Mn3Ir (Pm-3m) | rev-vdW-DF2 (remark: doubtful) | ⟨vF⟩: 3.303 10⁵ m/s
tetragonal TiPtAuCu (I-4m2) | DFT-PBEsol | ⟨vF⟩: 1.629 10⁵ m/s | Hill-averaged shear modulus GH: 70.16 GPa | Young's modulus (Voigt–Reuss–Hill average): 188.8 GPa | elastic stiffness c11: 255.2 GPa | elastic stiffness c12: 189.9 GPa | elastic stiffness c13: 164.4 GPa
cubic MoAl (Fd-3m) | HSEsol (remark: doubtful) | ⟨vF⟩: 5.769 10⁵ m/s
tetragonal Sc2RuSn (P4/mmm) | SCAN+rVV10 | ⟨vF⟩: 5.622 10⁵ m/s
V2WRh (P4/mmm) | DFT (r2SCAN) (remark: doubtful) | ⟨vF⟩: 2.542 10⁵ m/s
tetragonal MgZr2Ti (P4/mmm) | HISS (remark: doubtful) | ⟨vF⟩: 3.157 10⁵ m/s
tetragonal Mo3Cr (P4/mmm) | DFT (r2SCAN) | ⟨vF⟩: 4.439 10⁵ m/s
Ti3Ga (Pm-3m) | WC (remark: doubtful) | ⟨vF⟩: 2.008 10⁵ m/s